Computed values

1. monoclinic ZrO₂, complex formed by N replacing O and Si replacing Zr, charge 0, spin 1/2, on the O site with 4 Zr at a mean 2.21 Å, about C1 symmetry, nucleus: N with 1 Si at 1.77 Å and 3 Zr at 2.42 to 2.86 Å, part of the defect and with the most spin: DFT-HSE06 (remark: this charge is never the stable one) principal ¹⁴N hyperfine value (smallest in size) -9.97 MHz, principal ¹⁴N hyperfine value (middle in size) -11.3 MHz, principal ¹⁴N hyperfine value (largest in size) 97.4 MHz, core-polarization part of the isotropic ¹⁴N hyperfine coupling -36.8 MHz
2. wurtzite GaN in P63mc, In on Ga's site next to Mn on Ga's site, charge -1, spin 5/2, about Cs symmetry, nucleus: N with 2 Ga at 1.88 to 1.89 Å, 1 Mn at 2.06 Å and 1 In at 2.08 Å, 2.06 Å from the atom with the most spin: DFT-HSE06 principal ¹⁴N hyperfine value (smallest in size) 1.12 MHz, principal ¹⁴N hyperfine value (middle in size) 1.26 MHz, principal ¹⁴N hyperfine value (largest in size) 2.16 MHz, core-polarization part of the isotropic ¹⁴N hyperfine coupling -0.34 MHz